Calculated properties

Compound; Case; Functional; Remark; Result
gaseous S2; name: disulfur; G0W0@ωB97X-D3(BJ)//ωB97X-D3(BJ); not checked against measurements; "ionisation energy of occupied level 7, counted from the highest, degenerate levels grouped 20.2 eV; ionisation energy of occupied level 8, counted from the highest, degenerate levels grouped 25.1 eV; ionisation energy of occupied level 9, counted from the highest, degenerate levels grouped 25.6 eV"
gaseous HfCl(OH)3; name: chlorotrihydroxohafnium; G0W0@ωB97X-D3(BJ)//ωB97X-D3(BJ); not checked against measurements; "ionisation energy of occupied level 7, counted from the highest, degenerate levels grouped 17.1 eV; ionisation energy of occupied level 8, counted from the highest, degenerate levels grouped 17.6 eV; ionisation energy of occupied level 9, counted from the highest, degenerate levels grouped 23.8 eV; ionisation energy of occupied level 10, counted from the highest, degenerate levels grouped 30.5 eV"
gaseous Y(SH)2; name: bis(sulfanyl)yttrium; G0W0@ωB97X-D3(BJ)//ωB97X-D3(BJ); not checked against measurements; "ionisation energy of occupied level 7, counted from the highest, degenerate levels grouped 21.5 eV; ionisation energy of occupied level 8, counted from the highest, degenerate levels grouped 33.1 eV; ionisation energy of occupied level 9, counted from the highest, degenerate levels grouped 33.5 eV"
gaseous Pt(CO)2(NCMe); name: (acetonitrile)dicarbonylplatinum; G0W0@ωB97X-D3(BJ)//ωB97X-D3(BJ); not checked against measurements; "ionisation energy of occupied level 7, counted from the highest, degenerate levels grouped 14.0 eV; ionisation energy of occupied level 8, counted from the highest, degenerate levels grouped 15.7 eV; ionisation energy of occupied level 9, counted from the highest, degenerate levels grouped 15.7 eV; ionisation energy of occupied level 10, counted from the highest, degenerate levels grouped 16.3 eV; ionisation energy of occupied level 11, counted from the highest, degenerate levels grouped 16.9 eV; ionisation energy of occupied level 12, counted from the highest, degenerate levels grouped 17.3 eV"
gaseous FeF2(CO); name: carbonyldifluoroiron; G0W0@ωB97X-D3(BJ)//ωB97X-D3(BJ); not checked against measurements; "ionisation energy of occupied level 7, counted from the highest, degenerate levels grouped 13.7 eV; ionisation energy of occupied level 8, counted from the highest, degenerate levels grouped 14.0 eV; ionisation energy of occupied level 9, counted from the highest, degenerate levels grouped 14.1 eV; ionisation energy of occupied level 10, counted from the highest, degenerate levels grouped 15.1 eV; ionisation energy of occupied level 11, counted from the highest, degenerate levels grouped 15.4 eV; ionisation energy of occupied level 12, counted from the highest, degenerate levels grouped 16.4 eV"
gaseous GeMe3(tBu); name: (tert-butyl)trimethylgermane; G0W0@ωB97X-D3(BJ)//ωB97X-D3(BJ); -; "ionisation energy of occupied level 7, counted from the highest, degenerate levels grouped 14.3 eV; ionisation energy of occupied level 8, counted from the highest, degenerate levels grouped 14.9 eV; ionisation energy of occupied level 9, counted from the highest, degenerate levels grouped 15.0 eV; ionisation energy of occupied level 10, counted from the highest, degenerate levels grouped 16.2 eV; ionisation energy of occupied level 11, counted from the highest, degenerate levels grouped 18.3 eV"
gaseous Hf(EtCp)(NMe2); name: (dimethylamido)(ethylcyclopentadienyl)hafnium; G0W0@ωB97X-D3(BJ)//ωB97X-D3(BJ); "not checked against measurements; spin-contaminated"; "ionisation energy of occupied level 7, counted from the highest, degenerate levels grouped 12.7 eV; ionisation energy of occupied level 8, counted from the highest, degenerate levels grouped 13.2 eV; ionisation energy of occupied level 9, counted from the highest, degenerate levels grouped 13.6 eV; ionisation energy of occupied level 10, counted from the highest, degenerate levels grouped 13.6 eV; ionisation energy of occupied level 11, counted from the highest, degenerate levels grouped 14.6 eV; ionisation energy of occupied level 12, counted from the highest, degenerate levels grouped 14.7 eV"
gaseous WCl5(NEtMe); name: pentachloro(ethylmethylamido)tungsten; G0W0@ωB97X-D3(BJ)//ωB97X-D3(BJ); not checked against measurements; "ionisation energy of occupied level 7, counted from the highest, degenerate levels grouped 13.3 eV; ionisation energy of occupied level 8, counted from the highest, degenerate levels grouped 13.4 eV; ionisation energy of occupied level 9, counted from the highest, degenerate levels grouped 13.8 eV; ionisation energy of occupied level 10, counted from the highest, degenerate levels grouped 13.9 eV; ionisation energy of occupied level 11, counted from the highest, degenerate levels grouped 14.2 eV; ionisation energy of occupied level 12, counted from the highest, degenerate levels grouped 14.4 eV"
gaseous GaMe(OSiH3); name: methyl(siloxo)gallium; G0W0@ωB97X-D3(BJ)//ωB97X-D3(BJ); not checked against measurements; "ionisation energy of occupied level 7, counted from the highest, degenerate levels grouped 14.5 eV; ionisation energy of occupied level 8, counted from the highest, degenerate levels grouped 15.0 eV; ionisation energy of occupied level 9, counted from the highest, degenerate levels grouped 17.8 eV; ionisation energy of occupied level 10, counted from the highest, degenerate levels grouped 22.5 eV; ionisation energy of occupied level 11, counted from the highest, degenerate levels grouped 26.3 eV; ionisation energy of occupied level 12, counted from the highest, degenerate levels grouped 29.6 eV"
gaseous Hf(OH)3; name: trihydroxohafnium; G0W0@ωB97X-D3(BJ)//ωB97X-D3(BJ); not checked against measurements; "ionisation energy of occupied level 7, counted from the highest, degenerate levels grouped 30.4 eV; ionisation energy of occupied level 8, counted from the highest, degenerate levels grouped 39.9 eV"
gaseous InMe(Me-amd); name: (N,N'-dimethylacetamidinato)(methyl)indium; G0W0@ωB97X-D3(BJ)//ωB97X-D3(BJ); not checked against measurements; "ionisation energy of occupied level 7, counted from the highest, degenerate levels grouped 11.7 eV; ionisation energy of occupied level 8, counted from the highest, degenerate levels grouped 12.2 eV; ionisation energy of occupied level 9, counted from the highest, degenerate levels grouped 13.4 eV; ionisation energy of occupied level 10, counted from the highest, degenerate levels grouped 13.6 eV; ionisation energy of occupied level 11, counted from the highest, degenerate levels grouped 14.0 eV; ionisation energy of occupied level 12, counted from the highest, degenerate levels grouped 14.4 eV"
gaseous TaCl3(NH2); name: amidotrichlorotantalum; G0W0@ωB97X-D3(BJ)//ωB97X-D3(BJ); not checked against measurements; "ionisation energy of occupied level 7, counted from the highest, degenerate levels grouped 13.2 eV; ionisation energy of occupied level 8, counted from the highest, degenerate levels grouped 13.4 eV; ionisation energy of occupied level 9, counted from the highest, degenerate levels grouped 13.8 eV; ionisation energy of occupied level 10, counted from the highest, degenerate levels grouped 14.8 eV; ionisation energy of occupied level 11, counted from the highest, degenerate levels grouped 17.3 eV; ionisation energy of occupied level 12, counted from the highest, degenerate levels grouped 24.7 eV"
gaseous TaF4(NiPr2); name: (diisopropylamido)tetrafluorotantalum; G0W0@ωB97X-D3(BJ)//ωB97X-D3(BJ); not checked against measurements; "ionisation energy of occupied level 7, counted from the highest, degenerate levels grouped 14.1 eV; ionisation energy of occupied level 8, counted from the highest, degenerate levels grouped 14.2 eV; ionisation energy of occupied level 9, counted from the highest, degenerate levels grouped 14.4 eV; ionisation energy of occupied level 10, counted from the highest, degenerate levels grouped 14.7 eV; ionisation energy of occupied level 11, counted from the highest, degenerate levels grouped 14.8 eV; ionisation energy of occupied level 12, counted from the highest, degenerate levels grouped 15.3 eV"
gaseous Hf(CF3)(OMe)3; name: trimethoxo(trifluoromethyl)hafnium; G0W0@ωB97X-D3(BJ)//ωB97X-D3(BJ); not checked against measurements; "ionisation energy of occupied level 7, counted from the highest, degenerate levels grouped 15.6 eV; ionisation energy of occupied level 8, counted from the highest, degenerate levels grouped 15.6 eV; ionisation energy of occupied level 9, counted from the highest, degenerate levels grouped 15.7 eV; ionisation energy of occupied level 10, counted from the highest, degenerate levels grouped 16.0 eV; ionisation energy of occupied level 11, counted from the highest, degenerate levels grouped 17.8 eV; ionisation energy of occupied level 12, counted from the highest, degenerate levels grouped 18.6 eV"
gaseous WO2(OH)2; name: dihydroxodioxotungsten; G0W0@ωB97X-D3(BJ)//ωB97X-D3(BJ); not checked against measurements; "ionisation energy of occupied level 7, counted from the highest, degenerate levels grouped 14.8 eV; ionisation energy of occupied level 8, counted from the highest, degenerate levels grouped 14.8 eV; ionisation energy of occupied level 9, counted from the highest, degenerate levels grouped 18.5 eV; ionisation energy of occupied level 10, counted from the highest, degenerate levels grouped 28.5 eV; ionisation energy of occupied level 11, counted from the highest, degenerate levels grouped 31.9 eV"
gaseous Ti(NH2)(NMe2); name: amido(dimethylamido)titanium; G0W0@ωB97X-D3(BJ)//ωB97X-D3(BJ); "not checked against measurements; a structure keeps a stray imaginary mode"; "ionisation energy of occupied level 7, counted from the highest, degenerate levels grouped 13.2 eV; ionisation energy of occupied level 8, counted from the highest, degenerate levels grouped 13.8 eV; ionisation energy of occupied level 9, counted from the highest, degenerate levels grouped 15.1 eV; ionisation energy of occupied level 10, counted from the highest, degenerate levels grouped 15.2 eV; ionisation energy of occupied level 11, counted from the highest, degenerate levels grouped 15.4 eV; ionisation energy of occupied level 12, counted from the highest, degenerate levels grouped 15.7 eV"
gaseous HfCl3(NC4H8); name: trichloro(pyrrolidino)hafnium; G0W0@ωB97X-D3(BJ)//ωB97X-D3(BJ); not checked against measurements; "ionisation energy of occupied level 7, counted from the highest, degenerate levels grouped 12.5 eV; ionisation energy of occupied level 8, counted from the highest, degenerate levels grouped 12.8 eV; ionisation energy of occupied level 9, counted from the highest, degenerate levels grouped 12.9 eV; ionisation energy of occupied level 10, counted from the highest, degenerate levels grouped 13.5 eV; ionisation energy of occupied level 11, counted from the highest, degenerate levels grouped 13.9 eV; ionisation energy of occupied level 12, counted from the highest, degenerate levels grouped 14.6 eV"
gaseous PO(OMe)2; name: dimethoxooxophosphorus; G0W0@ωB97X-D3(BJ)//ωB97X-D3(BJ); not checked against measurements; "ionisation energy of occupied level 7, counted from the highest, degenerate levels grouped 13.4 eV; ionisation energy of occupied level 8, counted from the highest, degenerate levels grouped 13.5 eV; ionisation energy of occupied level 9, counted from the highest, degenerate levels grouped 14.0 eV; ionisation energy of occupied level 10, counted from the highest, degenerate levels grouped 15.0 eV; ionisation energy of occupied level 11, counted from the highest, degenerate levels grouped 15.4 eV; ionisation energy of occupied level 12, counted from the highest, degenerate levels grouped 15.5 eV"
gaseous SiFI; name: fluoroiodosilylene; G0W0@ωB97X-D3(BJ)//ωB97X-D3(BJ); not checked against measurements; "ionisation energy of occupied level 7, counted from the highest, degenerate levels grouped 21.4 eV; ionisation energy of occupied level 8, counted from the highest, degenerate levels grouped 37.5 eV"
gaseous GeBrI2; name: bromodiiodogermyl radical; G0W0@ωB97X-D3(BJ)//ωB97X-D3(BJ); not checked against measurements; "ionisation energy of occupied level 7, counted from the highest, degenerate levels grouped 11.0 eV; ionisation energy of occupied level 8, counted from the highest, degenerate levels grouped 11.5 eV; ionisation energy of occupied level 9, counted from the highest, degenerate levels grouped 11.9 eV; ionisation energy of occupied level 10, counted from the highest, degenerate levels grouped 12.2 eV; ionisation energy of occupied level 11, counted from the highest, degenerate levels grouped 12.4 eV; ionisation energy of occupied level 12, counted from the highest, degenerate levels grouped 12.5 eV"
gaseous MoH2F4; name: tetrafluorodihydridomolybdenum; G0W0@ωB97X-D3(BJ)//ωB97X-D3(BJ); not checked against measurements; "ionisation energy of occupied level 7, counted from the highest, degenerate levels grouped 16.8 eV; ionisation energy of occupied level 8, counted from the highest, degenerate levels grouped 17.0 eV; ionisation energy of occupied level 9, counted from the highest, degenerate levels grouped 17.3 eV; ionisation energy of occupied level 10, counted from the highest, degenerate levels grouped 17.7 eV; ionisation energy of occupied level 11, counted from the highest, degenerate levels grouped 18.2 eV; ionisation energy of occupied level 12, counted from the highest, degenerate levels grouped 36.1 eV"
gaseous CF3CH=CF2; name: 1,1,3,3,3-pentafluoropropene; G0W0@ωB97X-D3(BJ)//ωB97X-D3(BJ); -; "ionisation energy of occupied level 7, counted from the highest, degenerate levels grouped 17.1 eV; ionisation energy of occupied level 8, counted from the highest, degenerate levels grouped 18.2 eV; ionisation energy of occupied level 9, counted from the highest, degenerate levels grouped 19.1 eV"
gaseous Mo(C4H6); name: (butadiene)molybdenum; G0W0@ωB97X-D3(BJ)//ωB97X-D3(BJ); "not checked against measurements; a ground state's spin is unsure"; "ionisation energy of occupied level 7, counted from the highest, degenerate levels grouped 10.7 eV; ionisation energy of occupied level 8, counted from the highest, degenerate levels grouped 12.3 eV; ionisation energy of occupied level 9, counted from the highest, degenerate levels grouped 12.7 eV; ionisation energy of occupied level 10, counted from the highest, degenerate levels grouped 13.4 eV; ionisation energy of occupied level 11, counted from the highest, degenerate levels grouped 14.2 eV; ionisation energy of occupied level 12, counted from the highest, degenerate levels grouped 16.0 eV"
gaseous MoCl2(CO)3; name: tricarbonyldichloromolybdenum; G0W0@ωB97X-D3(BJ)//ωB97X-D3(BJ); "not checked against measurements; a ground state's spin is unsure"; "ionisation energy of occupied level 7, counted from the highest, degenerate levels grouped 12.5 eV; ionisation energy of occupied level 8, counted from the highest, degenerate levels grouped 13.1 eV; ionisation energy of occupied level 9, counted from the highest, degenerate levels grouped 15.5 eV; ionisation energy of occupied level 10, counted from the highest, degenerate levels grouped 15.9 eV; ionisation energy of occupied level 11, counted from the highest, degenerate levels grouped 16.5 eV; ionisation energy of occupied level 12, counted from the highest, degenerate levels grouped 17.2 eV"